Computed values

wurtzite beryllium selenide, +4.5% shear strain between [1-100] and [11-20] by DFT-r2SCAN => ⟨dNN⟩ 2.218 angstrom, minimum distance from Be to its nearest neighbors 2.218 angstrom, longest Be bond length in the first coordination shell 2.256 angstrom
Hf3Se4Te2 (space group C2/m), -4.5% biaxial strain in the (100) plane, other dimensions held by r2SCAN+D3(BJ) => ⟨dNN⟩ 2.677 angstrom, minimum distance from Se to its nearest neighbors 2.627 angstrom, longest Se bond length in the first coordination shell 2.658 angstrom
Ba6Bi3IBr2 (space group C2/m), on the lattice of Sr6Bi3IBr2 by DFT-r2SCAN => ⟨dNN⟩ 3.359 angstrom, mean distance d_avg of the 6 nearest atoms from the Ba site 3.400 angstrom
NaAg3HfS4 (space group P-43m), +1.12% shear strain between [001] and [110] by DFT-r2SCAN => ⟨dNN⟩ 2.519 angstrom, minimum distance from S to its nearest neighbors 2.415 angstrom, longest S bond length in the first coordination shell 2.878 angstrom
TiNiIn (space group P6_3/mmc), on the lattice of TiPtIn by DFT-r2SCAN => ⟨dNN⟩ 2.716 angstrom, mean distance d_avg of the 11 nearest atoms from the Ni site 2.883 angstrom
AlBN2 (space group P-4m2), +1.5% biaxial strain in the (110) plane, other dimensions held by DFT-r2SCAN => ⟨dNN⟩ 1.713 angstrom, minimum distance from Al to its nearest neighbors 1.854 angstrom, longest Al bond length in the first coordination shell 1.854 angstrom
Ir4Ga3Ge (space group P4/mmm), on the lattice of Co4Ga3Ge by DFT-PBEsol => ⟨dNN⟩ 2.466 angstrom, Ir-site bond distance averaged over the first neighbor shell 2.574 angstrom
TiPdGe (space group P-62m), +1% uniaxial strain along [11-20], other dimensions held by DFT-r2SCAN => ⟨dNN⟩ 2.568 angstrom, minimum distance from Ge to its nearest neighbors 2.483 angstrom, longest Ge bond length in the first coordination shell 2.740 angstrom
Cu2HgSnSe2Te2 (space group Fmm2), +1% uniaxial strain along [010], other dimensions held by DFT-r2SCAN => ⟨dNN⟩ 2.541 angstrom, minimum distance from Cu to its nearest neighbors 2.455 angstrom, longest Cu bond length in the first coordination shell 2.571 angstrom
scandium diboride (space group P6/mmm), on the lattice of AlB2 by DFT-PBEsol => ⟨dNN⟩ 1.948 angstrom, mean distance d_avg of the 12 nearest atoms from the Sc site 2.381 angstrom
HfAuCuAl (space group F-43m), on the lattice of HfIrCuAl by DFT-r2SCAN => ⟨dNN⟩ 2.707 angstrom, mean distance d_avg of the 8 nearest atoms from the Au site 2.707 angstrom
tantalum(IV) oxide (space group P4_2/mnm), on the lattice of VO2 by DFT-r2SCAN => ⟨dNN⟩ 1.873 angstrom, mean distance d_avg of the 6 nearest atoms from the Ta site 1.922 angstrom
sphalerite zinc telluride, +1.5% shear strain between [001] and [110] by DFT-r2SCAN => ⟨dNN⟩ 2.641 angstrom, minimum distance from Zn to its nearest neighbors 2.641 angstrom, longest Zn bond length in the first coordination shell 2.654 angstrom
K2SnHfSe4 (space group P2/m), +2.25% shear strain between [100] and [010] by DFT-r2SCAN => ⟨dNN⟩ 2.871 angstrom, minimum distance from Hf to its nearest neighbors 2.667 angstrom, longest Hf bond length in the first coordination shell 2.760 angstrom
BiTlSe3 (space group R3m), on the lattice of BiInSe3 by r2SCAN+D3(BJ) => ⟨dNN⟩ 2.819 angstrom, mean distance d_avg of the 6 nearest atoms from the Tl site 2.858 angstrom
zinc germanium diarsenide (space group R3m), on the lattice of ZnSnAs2 by DFT-PBEsol => ⟨dNN⟩ 2.493 angstrom, mean distance d_avg of the 4 nearest atoms from the Ge site 2.572 angstrom
tetragonal barium lead oxide, +2% biaxial strain in the (100) plane, other dimensions held by DFT-r2SCAN => ⟨dNN⟩ 2.312 angstrom, minimum distance from Ba to its nearest neighbors 2.814 angstrom, longest Ba bond length in the first coordination shell 3.069 angstrom
LuScIn4S8 (space group C2/m), -3% biaxial strain in the (010) plane, other dimensions held by DFT-r2SCAN => ⟨dNN⟩ 2.525 angstrom, minimum distance from S to its nearest neighbors 2.481 angstrom, longest S bond length in the first coordination shell 2.634 angstrom
TiIrRuGe (space group I-4m2), on the lattice of TiIrCoGe by DFT-r2SCAN => ⟨dNN⟩ 2.625 angstrom, mean distance d_avg of the 12 nearest atoms from the Ru site 2.663 angstrom
TiW2Ir (space group P4_2/mmc), on the lattice of TiV2Ir by DFT-r2SCAN => ⟨dNN⟩ 2.474 angstrom, mean distance d_avg of the 14 nearest atoms from the W site 2.809 angstrom
MgBeGe2As4 (space group I-4), on the lattice of MgBeSi2As4 by DFT-r2SCAN => ⟨dNN⟩ 2.328 angstrom, mean distance d_avg of the 4 nearest atoms from the Ge site 2.414 angstrom
Si3GeTe4I4 (space group P1), -2.25% biaxial strain in the (010) plane, other dimensions held by r2SCAN+D3(BJ) => ⟨dNN⟩ 2.443 angstrom, minimum distance from I to its nearest neighbors 2.429 angstrom, longest I bond length in the first coordination shell 2.522 angstrom
Si2GeSn (space group P3m1), -3% biaxial strain in the (10-10) plane, other dimensions held by DFT-PBEsol => ⟨dNN⟩ 2.399 angstrom, minimum distance from Ge to its nearest neighbors 2.347 angstrom, longest Ge bond length in the first coordination shell 2.521 angstrom
chromium(III) nitride (space group P6_3mc), on the lattice of MoN by DFT-PBEsol (remark: doubtful) => ⟨dNN⟩ 1.978 angstrom, mean distance d_avg of the 6 nearest atoms from the Cr site 2.167 angstrom
Hf2Al (space group I4/mcm), on the lattice of Hf2Si by DFT-r2SCAN => ⟨dNN⟩ 2.733 angstrom, mean distance d_avg of the 10 nearest atoms from the Al site 2.763 angstrom
SrHgO2 (space group P63/mmc), on the lattice of CaHgO2 by DFT-r2SCAN => ⟨dNN⟩ 2.037 angstrom, mean distance d_avg of the 6 nearest atoms from the Sr site 2.386 angstrom
CaZn4S5 (space group I-4m2), on the lattice of CaZn4Se5 by DFT-r2SCAN => ⟨dNN⟩ 2.500 angstrom, mean distance d_avg of the 4 nearest atoms from the S site 2.533 angstrom
CsF2 (space group I4/mmm), +5.4% shear strain between [110] and [001] by DFT-r2SCAN => ⟨dNN⟩ 2.233 angstrom, minimum distance from Cs to its nearest neighbors 2.634 angstrom, longest Cs bond length in the first coordination shell 2.634 angstrom
ordered GaAs0.8Sb0.2 (space group I-4m2), on the lattice of In5As4Sb by DFT-r2SCAN => ⟨dNN⟩ 2.673 angstrom, mean distance d_avg of the 4 nearest atoms from the Ga site 2.685 angstrom
AgGaGeSeS3 (space group P1), on the lattice of NaGaGeSeS3 by DFT-r2SCAN => ⟨dNN⟩ 2.319 angstrom, mean distance d_avg of the 4 nearest atoms from the Ag site 2.694 angstrom
InAlS3 (space group R3m), +2.25% biaxial strain in the (0001) plane, other dimensions held by r2SCAN+D3(BJ) => ⟨dNN⟩ 2.365 angstrom, minimum distance from In to its nearest neighbors 2.540 angstrom, longest In bond length in the first coordination shell 2.733 angstrom
Ga2Al2As3Sb (space group Cmm2), +3% uniaxial strain along [010], other dimensions held by DFT-HSE06 => ⟨dNN⟩ 2.511 angstrom, minimum distance from Sb to its nearest neighbors 2.607 angstrom, longest Sb bond length in the first coordination shell 2.640 angstrom